Simulation summary

- fluorinated (-111) facet of m-HfO2 (θ_F = 18.3 nm⁻²), O atom (bonded to Mo) of intact adsorbed MoOCl4, areal coverage of 0.76 per square nanometer: r2SCAN on r2SCAN+rVV10 geometries (remark: the surface is metastable, as it has a lower form) Bader charge of O (ground state) -0.65 e, Bader charge of O (with the core hole, counting its charge) -0.44 e, adsorbate's gain of Bader electrons with the core hole (which overstates the charge transfer) 0.07